Simulation summary

MnSb$_4$Se$_7$ (#12), parallel spin alignment by r²SCAN -> volume 27.6 Å^3/atom
LuCu$_2$O$_4$ (#88), -2% strain applied along the [001] axis by SevenNet-l3i5 (machine-learned potential) -> volume 10.6 Å^3/atom
VNbCN (#12), at 3 gigapascals by PBEsol -> volume 9.8 Å^3/atom
YBO$_2$Se (#36), +2.4% strain applied along the [010] axis by PBEsol -> volume 19.4 Å^3/atom